formula & space group & system & functional & remark & result \\
\hline
rutile SnO2 & P42/mnm & interstitial P & DD-RSH-CAM & a lower state may be missing; an unsure finite-size correction; the host's gap may be too wide; this method missed its lab check & (5+/3+) thermodynamic transition level above the valence band edge 3.38 eV; (5+/3+) thermodynamic transition level below the conduction band edge 0.76 eV \\
Ba4Hf3O10 & I4/mmm & - & GGA-PBEsol & its symmetry isn't settled & static dielectric constant (at 0 K) 36.9 \\